silanol-terminated SiO₂(101) in the α-cristobalite structure, α_OH = 4.9 OH/nm² (single silanols only), reaction O-H* + SbCl3 → O-SbCl2* + HCl (first ligand exchange), 1.63 nm² cell by transition-state theory on rev-vdW-DF2//r2SCAN+rVV10 (remark: r2SCAN+rVV10 missed its lab check on barriers; the products lie above the transition state; this method's largest rise lies between other states) → base-10 logarithm of the per-site rate (s⁻¹, per free site) of barrier crossing from the gas at 1 Torr and 100 °C 0.5, base-10 logarithm of the per-site rate (s⁻¹, per free site) of barrier crossing from the gas at 1 Torr and 200 °C 0.4, base-10 logarithm of the per-site rate (s⁻¹, per free site) of barrier crossing from the gas at 1 Torr and 300 °C 0.4, base-10 logarithm of the per-site rate (s⁻¹, per free site) of barrier crossing from the gas at 1 Torr and 400 °C 0.4, log10 of the rate constant in s⁻¹ from the adsorbed state at 100 °C 4.8, log10 of the rate constant in s⁻¹ from the adsorbed state at 200 °C 6.3